Simulation summary

The etch step (*O)3SiF + HF(g) + H2O(g) → (*O)2SiF2 + *OH + H2O(g) (HF breaking the Si-O back bond, with H2O as the proton's relay) on fluorine-covered α-cristobalite SiO2(101) at 4.9 F atoms/nm² (1.63 nm² surface cell) was studied in HSE06-D3(BJ)//r2SCAN+rVV10 with a ωB97M-V cluster correction (remark: r2SCAN+rVV10 missed its lab check on barriers; a lower path may exist), where its E_act (adsorbed reactants → TS) equals 0.99 eV, its barrier height relative to the separated reactants equals 0.21 eV and its reverse barrier from the adsorbed products equals 0.63 eV.